Simulation summary

Crystal & Space group & System & Theory & Remark & ¹⁹F isotropic hfc constant [MHz] & Axial component b of the fluorine-19 hyperfine interaction (A∥ = a$_{iso}$ + 2b) [MHz] \\
\hline
HfZrO$_{4}$ & Pc, #7 & W$_{Hf}$-F$_{O}$ pair, polar orthorhombic phase, Hf and Zr in alternate (001) planes, charge -1, spin 1, on the O site with 2 Hf and 1 Zr at a mean 2.11 Å, about C1 symmetry, nucleus: F with 1 Zr at 2.29 Å, 1 Hf at 2.30 Å, 1 W at 2.32 Å and 2 O at 2.52 to 2.58 Å, part of the defect, 2.32 Å from the atom with the most spin & PBEsol on HSE06 geometries & in a test radical the isotropic part was over 25% off the all-electron value & 46.8 & 8.15 \\